Simulation summary

AuBiOTe in Cmme, #67, P = 4.5 GPa by PET-MAD-S 1.6 (machine-learned potential) (remark: without LO-TO splitting) → highest-frequency Γ mode without LO–TO splitting 391 cm^-1
Ca2Mg3Pd2 in C2/m, +2% biaxial strain in the (001) plane, other dimensions held by DFT-PBEsol (remark: without LO-TO splitting) → highest-frequency Γ mode without LO–TO splitting 266 cm^-1
SrNiTeO₆ in P312, #149, ε_biax = +3.6% in the (0001) plane by DFT-PBEsol (remark: without LO-TO splitting) → highest-frequency Γ mode without LO–TO splitting 653 cm^-1
La2Ge2Se in R-3m by DFT (LDA) (remark: without LO-TO splitting) → highest-frequency Γ mode without LO–TO splitting 193 cm^-1